compound, case, method, remark, stable charge state q at EF = EV (amorphous InGaZn4O7) [e], "q(EF = E_CBM), a-InGaZn4O7 [e]"
N on O's site near the interface of amorphous HfO2 on amorphous InGaZn4O7, "4.0 Å into the amorphous InGaZn4O7 from interface 2, at a site bonded to 1 Ga + 2 Zn", HSE, one site in one model; shallow levels aren't counted; includes a wider rearrangement of the stack; a more oxidized form may be more stable, 5, -1
near-interface N_O in an a-Al2O3/a-InGaZn4O7 stack, "site with 2 Al and 1 Zn neighbors in amorphous Al2O3, 0.8 Å away from interface 1", HSE, one site in one model; shallow levels aren't counted, 1, -1